r2SCAN gives the (001) Cu₄Ge₁₁Te₁₃ surface (#8) (remark: may be polar) a surface formation energy of 0.24 J/m².